DFT results

Crystal & Symmetry & Method & Result \\
\hline
orthorhombic Nd3S2I5 & Pnma & r²SCAN+rVV10 & formation energy -1.89 eV per atom \\
rhombohedral Zn7PtO16 & R-3 & r²SCANh & crystal density 6.39 g/cc; ΔE vs. competing phases 350 meV per atom \\